DFT results

Crystal; Space group; Theory; Volume [Å³ per atom]
YHf2Ni9; R-3m; r2SCAN; 13
CaNi2Zn10; Fmmm; r2SCAN; 15
TiPdAl; P63/mmc; r2SCAN; 15
Sr2CaAu; Cmcm; r2SCAN; 39